DFT results

4H-SiC, W substituting for C, 4H structure, 1×10²⁰ neutral defects per cm³, tungsten relaxed away from the hexagonal carbon site, resembling an interstitial-vacancy complex by HSE06 (partly with r²SCAN force constants) + T-matrix and Boltzmann transport (remark: the same calculation in r2SCAN missed its lab check; from a small supercell, whose images affect the defect strongly) → average inverse relaxation time for phonon-defect scattering at 2 THz (mass term only) 4.3 ns⁻¹, average inverse relaxation time for phonon-defect scattering at 3 THz (mass term only) 52 ns⁻¹, average inverse relaxation time for phonon-defect scattering at 4 THz (mass term only) 690 ns⁻¹, average inverse relaxation time for phonon-defect scattering at 6 THz (mass term only) 140 ns⁻¹, average inverse relaxation time for phonon-defect scattering at 8 THz (mass term only) 64 ns⁻¹, average inverse relaxation time for phonon-defect scattering at 12 THz (mass term only) 79 ns⁻¹
sapphire (Al2O3), Hf substituting for Al, uncharged, spin moment 1 μB per defect, 1e20 defects per cm³ by HSE06 (partly with r²SCAN force constants) + T-matrix and Boltzmann transport (remark: the same calculation in r2SCAN missed its lab check; leaves out scattering by the defect's spin or reorientation; the force constants are rough) → average inverse relaxation time for phonon-defect scattering at 2 THz (mass term only) 4.0 ns⁻¹, average inverse relaxation time for phonon-defect scattering at 3 THz (mass term only) 62 ns⁻¹, average inverse relaxation time for phonon-defect scattering at 4 THz (mass term only) 550 ns⁻¹, average inverse relaxation time for phonon-defect scattering at 6 THz (mass term only) 85 ns⁻¹, average inverse relaxation time for phonon-defect scattering at 8 THz (mass term only) 69 ns⁻¹, average inverse relaxation time for phonon-defect scattering at 12 THz (mass term only) 42 ns⁻¹